Experiment gives SnSe2 (P-3m1) a cohesive energy of 3.03 eV per atom (heats of formation). Experiment gives SnSe2 (trigonal, P-3m1) a density of 6.01 g/cm³. Within r2SCAN, SnSe2 (Pnma, orthorhombic) is found to have a mass per unit volume of 5.62 g/cc, a ΔE vs. competing phases of 29 meV atom⁻¹ and a crystal binding energy relative to isolated atoms of 3.17 eV/atom.
Within r2SCAN+rVV10, Ga7P7H3Cl3 (C2/m, monoclinic) is found to have a heat of formation of -0.59 eV/atom.
The (001) surface of Fe2Al3 (I4/mmm) was studied in r2SCAN, where its surface energy equals 1.21 J/m².
Within r2SCAN, Nd2NiGeO6 (P21/c, monoclinic) is found to have a bulk modulus K of 177 GPa.
Within r2SCAN, Mg5Hf13N16 (P2/m, monoclinic) is found to have a net magnetization of 0.00 μ_B/atom.
CsCo3S4 (P6/mmm) was studied in r2SCAN (remark: the magnetic order is undecided), where its net magnetization equals 0.50 μ_B/atom.
In3Al3SiS8 (P4222, tetragonal) was studied in HSE06, where its calculated band gap Eg equals 0.99 eV.
Within r2SCAN, the LiSn3(0001) surface (R-3m, rhombohedral) (remark: on (0001), N next to Li, H to Sn) is found to have an E_ads(dissociated NH3, adjacent fragments, r2SCAN) of -0.95 eV.
ScRu2B2 (Fddd, orthorhombic) was studied in r2SCAN, where its volume equals 13.4 Å3/atom.
FeAlSi (Fdd2, orthorhombic) was studied in r2SCAN, where its mass per unit volume equals 5.10 g/cc, its crystal binding energy relative to isolated atoms equals 4.47 eV/atom and its DOS at EF equals 0.195 per eV per atom.
the Os2Nb4N3(10-11) surface (R3m, rhombohedral) (slab: large) was studied in r2SCAN, where its E_ads(F) from r2SCAN equals -2.40 eV.
Within r2SCAN+U+rVV10, Co9Ti3Si16B2O50 (P-1, triclinic) is found to have a volume of 11.4 Å3/atom.
VW2CoB3 (Cmcm, orthorhombic) was studied in r2SCAN, where its mass per unit volume equals 12.31 g/cc, its ΔE vs. competing phases equals 6 meV atom⁻¹, its crystal binding energy relative to isolated atoms equals 6.82 eV/atom and its DOS at EF equals 0.50 per eV per atom.
Ba2La2Bi2Sb (R-3m, rhombohedral) was studied in r2SCAN+rVV10 (remark: the magnetic order is undecided), where its maximum magnetic moment on an individual atom equals 0.06 μ_B and its saturation magnetic polarisation Js equals 0.04 T.
Within r2SCAN+rVV10, LaMgSiO4F (C2/c) is found to have a bulk modulus K of 130 GPa.
Within r2SCAN, of the electrons alone, at long wavelengths, Sr2ZrSnSi2O10 (P-1, triclinic) is found to have an optical refractive index of 1.820 and a birefringence Δn of 0.057.
Within HSE06, NaPaO3 (R3c, rhombohedral) is found to have a calculated direct gap Eg^dir of 5.14 eV.
Within HSE06, ordered GaTe0.375S0.625 (R3m, rhombohedral) is found to have a calculated band gap Eg of 1.58 eV.
Within r2SCAN+rVV10, GdAs31Te16Se32 (Cm, monoclinic) is found to have a mass per unit volume of 5.56 g/cc, a ΔE vs. competing phases of 10 meV atom⁻¹ and a crystal binding energy relative to isolated atoms of 2.97 eV/atom.
Within r2SCAN, Zr2CCl2 (P-3m1, trigonal) is found to have a volume of 19.0 Å3/atom.
TiGe2O6 (C2/c, monoclinic) was studied in r2SCAN, where its modulus of elasticity in shear equals 54 GPa and its E equals 137 GPa.
Within r2SCAN, the GeIr4Te7(10-11) surface (R3, rhombohedral) is found to have a surface energy of 0.62 J/m².
Within r2SCAN+D4, Sb2Po3 (R-3m, rhombohedral) is found to have a bulk modulus K of 35 GPa.
Within PBEsol, PbZn6Pd7F42 (R-3, rhombohedral) is found to have a mass per unit volume of 4.99 g/cc and a ΔE vs. competing phases of 12 meV atom⁻¹.
Within r2SCAN, the (131) surface of AcSnGe (Cmcm) is found to have a surface energy of 0.66 J/m².
BaTaF7 (Pa-3, cubic) was studied in r2SCAN+rVV10, where its mass per unit volume equals 6.31 g/cc, its ΔE vs. competing phases equals -165 meV atom⁻¹ and its crystal binding energy relative to isolated atoms equals 5.73 eV/atom.
Hf4Nb8TlSi12Sb8Te4 (Cmmm, orthorhombic) was studied in r2SCAN+rVV10, where its modulus of elasticity in shear equals 55 GPa and its E equals 135 GPa.
Hg2Ga2S5 (C2, monoclinic) was studied in DD-r2SCANH with spin-orbit coupling, where its minimum direct energy gap less the fundamental gap with the dielectric-dependent hybrid DD-r²SCANH equals 0.00 eV.
Within r2SCAN, Ca2Cd2P2Se (R-3m, rhombohedral) is found to have a bulk modulus K of 59 GPa.
ZnBeTe2 (Pna21, orthorhombic) was studied in r2SCAN+rVV10, where its modulus of elasticity in shear equals 33 GPa and its E equals 82 GPa.
Within HSE06, MgCoSc2SbI4 (P3m1) is found to have a calculated band gap Eg of 1.21 eV.
the Ba4Ce3HfO12(11-20) surface (R-3c, rhombohedral) was studied in r2SCAN, where its surface energy equals 0.96 J/m².